First-principles data

The (100) surface plane of IrPt8 (space group #139) (film thickness 8.3 Å) was studied in r2SCAN, where its DOS near EF (about ±0.2 eV) equals 1.830 states/eV per atom.
The (101) surface plane of Al3CoRh2 (space group #123) (film thickness 11.1 Å) was studied in r2SCAN, where its DOS near EF (about ±0.2 eV) equals 0.372 states/eV per atom, its DOS spin polarization near EF equals 9.13 % and its largest atomic spin magnetic moment equals 0.961 μ_B.
A sheet of VSnS2Se2 (space group Pm) (2 layers) was studied in r2SCAN+D3(BJ), where its DOS near EF (about ±0.2 eV) equals 0.345 states/eV per atom and its largest atomic spin magnetic moment equals 1.320 μ_B.
Within HSE06, the (001) surface plane of layered perovskite SRO214 (film thickness 12.7 Å) is found to have a DOS near EF (about ±0.2 eV) of 0.415 states/eV per atom.
The (110) surface of Sc3Ir2Ga4 (space group C2/m) (7.8 Å film) was studied in r2SCAN+SOC, where its DOS near EF (about ±0.2 eV) equals 0.621 states/eV per atom.
The (100) surface of Ti6RhCu (space group I4/mmm) (8.5 Å film) was studied in HISS, where its DOS near EF (about ±0.2 eV) equals 0.695 states/eV per atom.
Within SCAN+rVV10, Au6RhZr2 (space group #12) is found to have a DOS near EF (about ±0.2 eV) of 0.378 states/eV per atom.
AgLaMgSi2 (space group #119) was studied in TM, where its DOS near EF (about ±0.2 eV) equals 0.475 states/eV per atom.
SrAgIn2 (space group R-3m) was studied in r2SCAN, where its DOS near EF (about ±0.2 eV) equals 0.425 states/eV per atom and its average vF equals 6.413 10⁵ m/s.
Within LDA, the (101) surface plane of FeMo2Ta3 (space group #123) (film thickness 9.0 Å) is found to have a DOS near EF (about ±0.2 eV) of 0.932 states/eV per atom, a DOS spin polarization near EF of 4.10 % and a largest atomic spin magnetic moment of 0.705 μ_B.
Within HSEsol+SOC, the (110) surface plane of ordered Ta0.5Nb0.5W (space group #123) (film thickness 11.3 Å) is found to have a DOS near EF (about ±0.2 eV) of 0.644 states/eV per atom.
Within r2SCAN, the (110) surface plane of Ag4SbSe4 (space group #12) (film thickness 14.7 Å) is found to have a DOS near EF (about ±0.2 eV) of 0.323 states/eV per atom.
Within PBEsol+D3, the (311) surface of purple plague (AuAl2) (space group Fm-3m) (9.1 Å film) is found to have a DOS near EF (about ±0.2 eV) of 0.459 states/eV per atom.
Ge2RhYZn (space group #119) was studied in HSE06, where its DOS near EF (about ±0.2 eV) equals 0.286 states/eV per atom.
Within r2SCAN, the (101) surface plane of Au4ScV (space group #123) (film thickness 12.8 Å) is found to have a DOS near EF (about ±0.2 eV) of 0.483 states/eV per atom, a DOS spin polarization near EF of 15.21 % and a largest atomic spin magnetic moment of 2.486 μ_B.
Within SCAN+rVV10, the (100) surface plane of La6RuTe5 (space group #12) (film thickness 11.0 Å) is found to have a DOS near EF (about ±0.2 eV) of 0.702 states/eV per atom.
The (010) surface of Ta2Rh3 (space group Fdd2) (13.1 Å film) was studied in HSE06, where its DOS near EF (about ±0.2 eV) equals 0.567 states/eV per atom.
Within HSE06, the (101) surface plane of CoTi2 (space group #139) (film thickness 11.3 Å) is found to have a DOS near EF (about ±0.2 eV) of 0.497 states/eV per atom, a DOS spin polarization near EF of 17.44 % and a largest atomic spin magnetic moment of 1.579 μ_B.
Within PBEsol, Hf3WC4 (space group C2/m) is found to have a DOS near EF (about ±0.2 eV) of 0.286 states/eV per atom, a VRH shear modulus G of 210.0 GPa, an E_VRH of 505.9 GPa, a ν (Hill average) of 0.204, an aggregate compressional wave velocity VP of 6.411 km s⁻¹ and a polycrystalline transverse sound velocity of 3.909 km s⁻¹.
Within HISS, the (100) surface of BaAu4As2 (space group C2/m) (8.0 Å film) is found to have a DOS near EF (about ±0.2 eV) of 0.141 states/eV per atom.
Within r2SCAN, the (10-10) surface plane of Al3AuPt2Zr3 (space group #189) (film thickness 5.9 Å) is found to have a DOS near EF (about ±0.2 eV) of 0.591 states/eV per atom.
Within HISS+SOC, the (100) surface plane of Ga2MgY2 (space group #127) (film thickness 11.0 Å) is found to have a DOS near EF (about ±0.2 eV) of 0.527 states/eV per atom.
Within r2SCAN, the (11-20) surface plane of FeNi3Pt3 (space group #160) (film thickness 4.0 Å) is found to have a DOS near EF (about ±0.2 eV) of 0.813 states/eV per atom, a DOS spin polarization near EF of -61.55 % and a largest atomic spin magnetic moment of 3.263 μ_B.
The (010) surface plane of Co5IrSc6 (space group #65) (film thickness 13.1 Å) was studied in HSE06, where its DOS near EF (about ±0.2 eV) equals 0.315 states/eV per atom and its largest atomic spin magnetic moment equals 1.753 μ_B.
The (10-10) surface of Sc6MnAs2 (space group P-62m) (18.7 Å film) was studied in r2SCAN+rVV10, where its DOS near EF (about ±0.2 eV) equals 0.731 states/eV per atom.
The (100) surface of FePdP (space group P4/nmm) (9.0 Å film) was studied in HSE06, where its DOS near EF (about ±0.2 eV) equals 0.180 states/eV per atom, its DOS spin polarization near EF equals 9.68 % and its largest atomic spin magnetic moment equals 2.645 μ_B.
PS2Ti2 (space group #166) was studied in rVV10, where its DOS near EF (about ±0.2 eV) equals 0.517 states/eV per atom, its VRH shear modulus G equals 31.80 GPa, its E_VRH equals 80.06 GPa, its elastic tensor component C11 equals 155.0 GPa, its elastic tensor component C12 equals 41.38 GPa and its elastic tensor component C13 equals 21.36 GPa.
Within PBEsol, the (001) surface plane of BaGeIr (space group #198) (film thickness 10.1 Å) is found to have a DOS near EF (about ±0.2 eV) of 0.456 states/eV per atom.
A slab cut parallel to the (100) plane of Pd4Si4Sr (≈8-Å-thick layer with the outermost Pd substituted by Cu, indices in the ordered crystal's lattice basis) was studied in r2SCAN, where its DOS near EF (about ±0.2 eV) equals 0.277 states/eV per atom.
A slab cut parallel to the (100) plane of AlCaGa2Mg (roughly 11 Å in thickness, outermost Al sites occupied by Ge) was studied in HSE06, where its DOS near EF (about ±0.2 eV) equals 0.341 states/eV per atom.
Within HISS, the (110) surface plane of Pt2Si3Ta (space group #26) (film thickness 10.0 Å) is found to have a DOS near EF (about ±0.2 eV) of 0.254 states/eV per atom.
Within r2SCAN, a slab cut parallel to the (110) plane of GeSi5W3 (roughly 9 Å in thickness, outermost Ge sites occupied by Pd) is found to have a DOS near EF (about ±0.2 eV) of 0.474 states/eV per atom.